First-principles data

Calculations on orthorhombic FeSc₃C₄ in Immm, #71 with r²SCAN yield a Sc-3d N(EF) per eV per Sc atom of 0.35, a Fe-3d N(EF) per eV per Fe atom of 1.50 and a C-2p N(EF) per eV per C atom of 0.13.